Computed values

With r²SCAN, for one domain at 0 K, we obtain for YCuTe2 in P3m1 a magnitude of the longitudinal piezoelectric coefficient d$_{33}$ along c of 3.1 pC/N.

With r²SCAN, for one domain at 0 K, we obtain for tetragonal Cs$_{3}$Nb(O$_{2}$)$_{4}$ in I$\bar{4}$2m a magnitude of the longitudinal piezoelectric coefficient d$_{33}$ along c of 0.0 pC/N.

With r²SCAN, for one domain at 0 K, we obtain for rhombohedral potassium silver chloride (K$_{3}$AgCl$_{4}$) in R3m a magnitude of the longitudinal piezoelectric coefficient d$_{33}$ along c of 4.3 pC/N.

With r²SCAN+rVV10, for one domain at 0 K, we obtain for monoclinic LiAl$_{2}$Se$_{3}$I in Cm a magnitude of the longitudinal piezoelectric coefficient d$_{33}$ along c of 0.3 pC/N.

With r²SCAN+rVV10, for one domain at 0 K, we obtain for monoclinic KI$_{2}$O$_{5}$F in P2$_{1}$ a magnitude of the longitudinal piezoelectric coefficient d$_{33}$ along c of 0.0 pC/N.